First-principles data

- monoclinic HfO2 (P21/c), Os on Hf's site, charge +3, spin 1/2, about C1 symmetry, nucleus: O with 1 Os at 2.16 Å, 3 Hf at 2.19 to 2.29 Å and 1 O at 2.47 Å, 2.16 Å from the atom with the most spin: PBEsol on HSE06 geometries isotropic hyperfine interaction with the oxygen-17 nucleus -1.92 MHz, uniaxial hyperfine constant b of the oxygen-17 nucleus (A∥ = a + 2b) -3.71 MHz, e²qQ/h for ¹⁷O -4.61 MHz, integrated spin magnetization in the atom's Voronoi volume 0.022 electrons